Calculated properties

vdW-DF-cx gives zinc-blende CdTe (No. 216) a lattice parameter along the a axis of 6.513 Å. In the lab, CdTe (F-43m) shows a = 6.481 Å (zincblende, 298 K).